First-principles data

When Cu3PuSe3 [R-3] is calculated with DFT-r2SCAN, the mean electron mass is 17.00 electron masses.
We ran DFT-r2SCAN on Sr3CuZn3 intermetallic [C2/m, No. 12] and found that its states at the Fermi level per eV per atom of its element (Sr 4d) is 0.87, its states at the Fermi level per eV per atom of its element (Cu 3d) is 0.067 and its states at the Fermi level per eV per atom of its element (Zn 3d) is 0.005.
When TaRuPtCu intermetallic [F-43m, No. 216] is calculated with DFT-r2SCAN, the states at the Fermi level per eV per atom of its element (Ta 5d) is 0.13, the states at the Fermi level per eV per atom of its element (Ru 4d) is 0.20, the states at the Fermi level per eV per atom of its element (Pt 5d) is 0.082 and the states at the Fermi level per eV per atom of its element (Cu 3d) is 0.027.
When Rb2TlCo2F7 [Imm2] is calculated with r2SCAN+U, the energy of formation is -2.5 eV per atom.
We ran DFT-r2SCAN on Ca2Pt4Sn3 intermetallic [Cmce, No. 64] and found that its interband ε2 (0.5 eV) is 95, its interband ε2 (0.75 eV) is 53, its interband ε2 (1 eV) is 37, its interband ε2 (1.25 eV) is 25, its interband ε2 (1.5 eV) is 18 and its interband ε2 (2 eV) is 12.
We ran DFT-r2SCAN on Au3ZnGa2 intermetallic [Pmmn, No. 59] and found that its electrons per atom (filled shells, Ga 4p) is 2.4 and its band centre from the Fermi level (filled shells, Ga 4p) is -4.30 eV.
We ran DFT-r2SCAN on Ca2CuAl2 intermetallic [Immm, No. 71] and found that its absorption of a small sphere in water (400 to 700 nm) is 22 μm²/μm³ and its absorption of a small sphere in water (700 to 1350 nm) is 4.4 μm²/μm³.
We ran r2SCAN+rVV10 shifted to the HSE06 gap on C6H10N2O2 [P-1, No. 2] and found that its onset of direct absorption at 1 per μm is 6.09 eV, its calculated onset above band gap is 0.15 eV, its onset of direct absorption at 10 per μm is 6.30 eV, its direct absorption at 589 nm is 0.00 per μm and its efficiency of an ideal solar cell 0.5 μm thick by direct absorption is 0.0 %.